| Formula | Symmetry | Functional | Remark | Result | observed |
|---|---|---|---|---|---|
| Ti(SO3)2 | P21/c, #14 | r2SCAN+U | - | upper limit of the phonon spectrum 1074 cm⁻¹; maximum longitudinal phonon frequency at the Gamma point 1069 cm⁻¹; DOS-weighted average phonon frequency ωav 441 cm⁻¹; ΘD from the first moment of the phonon DOS 846 K; largest phonon band gap 112 cm⁻¹; ZPE 82.1 meV atom⁻¹ | - |
| AgCoF6 | P-1, #2 | r2SCAN+U+rVV10 | - | upper limit of the phonon spectrum 700 cm⁻¹; maximum longitudinal phonon frequency at the Gamma point 699 cm⁻¹; DOS-weighted average phonon frequency ωav 283 cm⁻¹; ΘD from the first moment of the phonon DOS 544 K; largest phonon band gap 66 cm⁻¹; ZPE 52.7 meV atom⁻¹ | - |
| InZr2(PO4)3 | R-3c, #167 | r2SCAN | - | upper limit of the phonon spectrum 1219 cm⁻¹; maximum longitudinal phonon frequency at the Gamma point 1219 cm⁻¹; DOS-weighted average phonon frequency ωav 463 cm⁻¹; ΘD from the first moment of the phonon DOS 889 K; largest phonon band gap 352 cm⁻¹; ZPE 86.2 meV atom⁻¹ | - |
| Ni2ZnGe | Fm-3m | r2SCAN | - | upper limit of the phonon spectrum 248 cm⁻¹; DOS-weighted average phonon frequency ωav 154 cm⁻¹; ΘD from the first moment of the phonon DOS 296 K; largest phonon band gap 0 cm⁻¹; ZPE 28.7 meV atom⁻¹; specific isochoric heat capacity cv at T = 298 K 0.371 J/(g K) | - |
| ZnInGaS4 | I-4, #82 | r2SCAN | - | upper limit of the phonon spectrum 373 cm⁻¹; maximum longitudinal phonon frequency at the Gamma point 373 cm⁻¹; DOS-weighted average phonon frequency ωav 214 cm⁻¹; ΘD from the first moment of the phonon DOS 410 K; largest phonon band gap 38 cm⁻¹; ZPE 39.7 meV atom⁻¹ | - |
| Ca2Pd3O8 | R-3m, #166 | r2SCAN | - | upper limit of the phonon spectrum 667 cm⁻¹; maximum longitudinal phonon frequency at the Gamma point 665 cm⁻¹; DOS-weighted average phonon frequency ωav 384 cm⁻¹; ΘD from the first moment of the phonon DOS 737 K; largest phonon band gap 18 cm⁻¹; ZPE 71.4 meV atom⁻¹ | - |
| La6MnSn2S14 | P3, #143 | r2SCAN | - | upper limit of the phonon spectrum 401 cm⁻¹; maximum longitudinal phonon frequency at the Gamma point 401 cm⁻¹; DOS-weighted average phonon frequency ωav 180 cm⁻¹; ΘD from the first moment of the phonon DOS 346 K; largest phonon band gap 34 cm⁻¹; ZPE 33.5 meV atom⁻¹ | - |
| Sr2PtAlO6 | P-1 | r2SCAN | may be too low, without LO-TO splitting | upper limit of the phonon spectrum 798 cm⁻¹ | - |
| Ti4CoBi2 | I4/mcm, #140 | r2SCAN | - | upper limit of the phonon spectrum 347 cm⁻¹; DOS-weighted average phonon frequency ωav 158 cm⁻¹; ΘD from the first moment of the phonon DOS 303 K; largest phonon band gap 0 cm⁻¹; ZPE 29.4 meV atom⁻¹; specific isochoric heat capacity cv at T = 298 K 0.247 J/(g K) | - |
| Li2(BH4)(NH2) | R-3, #148 | r2SCAN | - | upper limit of the phonon spectrum 3492 cm⁻¹; DOS-weighted average phonon frequency ωav 1016 cm⁻¹; ΘD from the first moment of the phonon DOS 1949 K; largest phonon band gap 965 cm⁻¹; ZPE 188.9 meV atom⁻¹; specific isochoric heat capacity cv at T = 298 K 2.70 J/(g K) | - |
| YAgSeS | P21, #4 | r2SCAN | - | upper limit of the phonon spectrum 312 cm⁻¹; maximum longitudinal phonon frequency at the Gamma point 312 cm⁻¹; DOS-weighted average phonon frequency ωav 142 cm⁻¹; ΘD from the first moment of the phonon DOS 272 K; largest phonon band gap 0 cm⁻¹; ZPE 26.4 meV atom⁻¹ | - |
| CuZn2F6 | P21/c | r2SCAN | - | upper limit of the phonon spectrum 539 cm⁻¹; maximum longitudinal phonon frequency at the Gamma point 539 cm⁻¹; DOS-weighted average phonon frequency ωav 258 cm⁻¹; ΘD from the first moment of the phonon DOS 496 K; largest phonon band gap 0 cm⁻¹; ZPE 48.0 meV atom⁻¹ | - |
| LaBS3 | P21/m, #11 | r2SCAN | - | upper limit of the phonon spectrum 894 cm⁻¹; maximum longitudinal phonon frequency at the Gamma point 893 cm⁻¹; DOS-weighted average phonon frequency ωav 290 cm⁻¹; ΘD from the first moment of the phonon DOS 557 K; largest phonon band gap 338 cm⁻¹; ZPE 54.0 meV atom⁻¹ | - |
| CaMoO4 | I41/amd, #141 | r2SCAN | - | upper limit of the phonon spectrum 955 cm⁻¹; maximum longitudinal phonon frequency at the Gamma point 949 cm⁻¹; DOS-weighted average phonon frequency ωav 366 cm⁻¹; ΘD from the first moment of the phonon DOS 702 K; largest phonon band gap 406 cm⁻¹; ZPE 68.0 meV atom⁻¹ | CaMoO4 (I41/a): Debye temperature 432.8 K (298 K, from elastic constants, Hill average from single-crystal elastic constants, ultrasonic pulse) |
| Ag3AuS2 | I4132, #214 | r2SCAN | - | upper limit of the phonon spectrum 318 cm⁻¹; maximum longitudinal phonon frequency at the Gamma point 309 cm⁻¹; DOS-weighted average phonon frequency ωav 121 cm⁻¹; ΘD from the first moment of the phonon DOS 231 K; largest phonon band gap 52 cm⁻¹; ZPE 22.4 meV atom⁻¹ | - |
| Gd2SiO4Te | Pbcm | r2SCAN | - | upper limit of the phonon spectrum 970 cm⁻¹; maximum longitudinal phonon frequency at the Gamma point 955 cm⁻¹; DOS-weighted average phonon frequency ωav 348 cm⁻¹; ΘD from the first moment of the phonon DOS 667 K; largest phonon band gap 236 cm⁻¹; ZPE 64.7 meV atom⁻¹ | - |